Calculated properties

CsTc3Te3 (P63/m, hexagonal) | r²SCAN+rVV10 (remark: the magnetic order is undecided) | largest site-resolved magnetic moment 0.82 μB | magnetic polarization J 0.00 T | abs((N_↑ − N_↓)/(N_↑ + N_↓)) at E_F 0.0 % | energy of the lowest non-ferromagnetic order relative to the ferromagnetic state -2 meV per magnetic atom
RbAuCl3 (I4/mmm) | r²SCAN+D3 | ΔE_f -1.25 eV atom⁻¹
Mo(OH)3 (R3c, rhombohedral) | r²SCAN+U+rVV10 | ΔE_f -1.40 eV atom⁻¹
MgPdH6 (Fm-3m, cubic) | r2SCAN | net magnetization 0.00 Bohr magnetons per atom